Computed values

In3GaSb4 (I-42m), +2% uniaxial strain along [110], other dimensions held; GGA-PBEsol; calculated band gap: 0.00 eV
C10H12As2O4 (#2); BEEF-vdW; calculated band gap: 3.99 eV
WSn2S6 (#12); MS-B86bl; density of states within about 0.2 eV of the Fermi level: 0.523 states/eV per atom
Nb6C (#162); LDA; density of states within about 0.2 eV of the Fermi level: 0.986 states/eV per atom